First-principles data

| compound | space group | system | method | remark | ΔE_f [eV] |
|---|---|---|---|---|---|
| MgLa₂Ni₄Ge₃ | P4̄m2 | neutral germanium-site vacancy (4-fold site), 30-atom supercell, elemental reference states | DFT (r2SCAN) | - | 3.31 |
| Zr₄NbN₄ | I4/m | neutral zirconium antisite on the niobium site, 36-atom supercell, elemental reference states | DFT (PBEsol) | - | -0.59 |
| SnSi₇Ge₈ | Pmm2 | neutral silicon antisite on the germanium site (site 3 of 6), 32-atom supercell, elemental reference states | DFT (r2SCAN) | - | 0.02 |
| K2IrF6 | P-3m1 | neutral H interstitial, 27-atom cell, from the pure elements | GAM | doubtful: it includes the strain energy of another functional's geometry | -0.40 |
| MgGa2 | Fd-3m | neutral Ga vacancy, 48-atom cell, Ga-rich | PET-OMat-S (machine-learned potential) | - | 0.37 |
| HfRuFeGa | F4̄3m | neutral hafnium antisite on the ruthenium site, 32-atom supercell, elemental reference states | DFT (r2SCAN) | doubtful | 1.40 |
| Pb₄Sn₃S₅Se₂ | Cm | neutral lithium at an interstitial site, 42-atom supercell, elemental reference states | DFT (PBEsol) | doubtful | -0.38 |
| Hg2Sb2O7 | Fd-3m | neutral Sb vacancy, 44-atom cell, from the pure elements | DFT (LDA) | doubtful: it includes the strain energy of another functional's geometry | 11.47 |
| In4GaP2As3 | P1 | neutral P vacancy (next to 1 Ga and 3 In), 30-atom cell, from the pure elements | r2SCAN+D4 | - | 2.99 |
| CsAgAu₂Se₂ | C2/m | neutral gold antisite on the silver site, 36-atom supercell, elemental reference states | vdW-DF | doubtful: it includes the strain energy of another functional's geometry | 0.29 |
| WGa₄ | Im3̄m | neutral tungsten antisite on the gallium site, in the tungsten-rich limit, using a cell of 25 atoms | DFT (PBEsol) | - | 4.53 |
| TiSn₃S₅Se₃ | P1 | neutral sulfur-site vacancy (site 2 of 5), 24-atom supercell, elemental reference states | rVV10 | - | 1.08 |